Task: estimate the r2SCAN result for a nanosheet of orthorhombic MoVS4 (Pmma) (number of layers: 3).
Answer: vacuum work function 6.1 eV

Q: What does r2SCAN give for a Cu_Mg center in spinel MgRh2O4 (1 out of 8)?
A: The substitutional energy is 4.5 eV.

Task: estimate the PBE result for the (111) surface of K2Te (Fm-3m) (19.0 Å film).
Answer: valence band maximum below the vacuum level 3.5 eV

Q: What does PBE give for a Sb_Nb center in trigonal TaNbS3Se (P3m1) (1 out of 4)?
A: The DOS near E_F (about ±0.4 eV) is 0.523 states/eV per atom.

Q: What does WC give for the (10-10) surface of hexagonal AuScO2 (P6_3/mmc) (thickness t = 8.4 Å)?
A: The EA is 3.2 eV.

Task: estimate the LDA result for a neutral Na vacancy (10-fold site) in Na4MnN2S (P4/mmm) (32-atom cell).
Answer: DOS near E_F (about ±0.4 eV) 0.457 states/eV per atom and maximum local spin moment 0.001 μB

Task: estimate the PBE result for the (10-10) surface of WTiN2 (P-3m1) (9.9 Å film).
Answer: vacuum work function 3.8 eV

Task: estimate the optB86b-vdW result for a neutral B vacancy (next to 4 N) in B3N2P (P3m1) (24-atom cell) (remark: doubtful).
Answer: DOS near E_F (about ±0.4 eV) 0.113 states/eV per atom

Q: What does PBE give for an Al_i⁰ center in orthorhombic Al4PAs3 (Amm2) (64 atoms per supercell, pure elements as reference) (remark: doubtful: it includes the strain energy of another functional's geometry)?
A: The formation energy E_f is 3.2 eV.

Q: What does HSE06 give for a sheet of GeSb2Te4 (R3m) (1 layer) (remark: doubtful)?
A: The valence band maximum below the vacuum level is 5.5 eV.

Task: estimate the r2SCAN result for orthorhombic MgCdZn2O4 (Amm2).
Answer: directionally averaged hole effective mass (harmonic mean) 0.675 m0

Q: What does PBEsol give for the (0001) surface of AuAg2 (P-3m1) (7.2 Å film) (remark: doubtful: it includes the strain energy of another functional's geometry)?
A: The surface formation energy is 1.1 J m⁻².